DFT results

Task: estimate the r²SCAN result for the Zr3Si(130) surface (space group No. 86).
Answer: surface energy σ 2.0 J/m^2

Task: estimate the r²SCAN result for the LaAg8Al4(310) surface (space group No. 139).
Answer: surface energy σ 1.1 J/m^2

Q: What does r²SCAN give for the (011) surface of MnGe2Se4 (space group Pnma)?
A: The surface energy σ is 0.3 J/m^2.

Task: estimate the r²SCAN result for the (111) surface of BeSiSb2 (space group I-42d) (remark: may be polar).
Answer: surface energy σ 0.9 J/m^2

Task: estimate the r²SCAN result for the SrPd2Ga2(113) surface (space group No. 129).
Answer: surface energy σ 1.0 J/m^2

Q: What does r²SCAN+rVV10 give for the (11-1) surface plane of tin(II) oxalate (SnC2O4) (space group No. 15)?
A: The surface energy σ is 0.2 J/m^2.

Q: What does r²SCAN give for the SrPd3P2(20-1) surface (space group No. 12)?
A: The surface energy σ is 0.9 J/m^2.

Q: What does r²SCAN+rVV10 give for the CaPdIn4(112) surface (space group No. 63)?
A: The surface energy σ is 0.9 J/m^2.